MACE-MPA-0 (machine-learned potential) run on rhombohedral Sn3C in R3m finished: volume = 23.9 A^3/atom